First-principles data

Task: estimate the r²SCAN result for Ta3WMo4 (P4/mmm).
Answer: heat of formation -0.17 eV atom⁻¹

Task: estimate the r²SCAN result for Ba2CuAu3As4 (barium copper gold arsenide) (P-4m2, No. 115).
Answer: heat of formation -0.60 eV atom⁻¹

Q: What does r2SCAN+rVV10 give for RbNa2Ag3Sb2 (R-3m)?
A: The elastic tensor component C11 is 54.2 GPa, the elastic tensor component C12 is 19.8 GPa, the elastic tensor component C13 is 18.6 GPa, the elastic tensor component C33 is 35.5 GPa, the elastic tensor component C44 is 22.6 GPa and the elastic tensor component C14 is -4.5 GPa.

Task: estimate the r²SCAN result for YRhPt intermetallic (Imma, No. 74).
Answer: modulus of rigidity 71.3 GPa, modulus of elasticity 188 GPa, Poisson coefficient 0.32, ρ 11.8 g/cm^3, bulk modulus of elasticity 174 GPa and universal anisotropy index A^U 0.30

Q: What does r²SCAN give for Ba3Ta2O7 (barium tantalum oxide) (I4/mmm, No. 139) (remark: metallic, and in good metals electrons carry most of the heat)?
A: The B/G ratio is 2.08, the compressional wave velocity is 5.45 km/s, the shear-wave speed cs is 2.95 km/s, the Debye velocity is 3.29 km/s, the Debye temp. is 397 K and the amorphous limit of the lattice thermal conductivity is 1.0 W m⁻¹ K⁻¹.

Q: What does r2SCAN+rVV10 give for K2CaZnAs2 (potassium calcium zinc arsenide) (Ibam, No. 72)?
A: The average Bader charge of K is 0.75 e, the average Bader charge of Ca is 1.33 e, the average Bader charge of Zn is 0.45 e and the average Bader charge of As is -1.64 e.

Task: estimate the r²SCAN result for Ag7Au3 intermetallic (C2/m, No. 12).
Answer: modulus of rigidity 30.8 GPa, modulus of elasticity 85.0 GPa, Poisson coefficient 0.38, ρ 12.9 g/cm^3, bulk modulus of elasticity 118 GPa and universal anisotropy index A^U 1.1

Q: What does r²SCAN give for KAcTiO4 (potassium actinium titanium oxide) (P4/nmm, No. 129)?
A: The CBM effective mass is 0.92 m_e.

Q: What does r2SCAN+rVV10 give for C10H12O2 (P-1, No. 2)?
A: The average Bader charge of C is 0.05 e, the average Bader charge of H is 0.16 e and the average Bader charge of O is -1.19 e.

Task: estimate the r²SCAN result for VMo2Ir3 (Pmmm).
Answer: ε′(633 nm) 5.8 and imaginary dielectric function ε2(633 nm) 35

Task: estimate the r2SCAN+U result for K2NiF4-type potassium tetrafluoromanganate(II).
Answer: basal-plane hole effective mass 25 m_e

Q: What does r²SCAN give for Ca6Mg3Al intermetallic (P21/m, No. 11)?
A: The volume per atom is 32.1 Å^3/atom.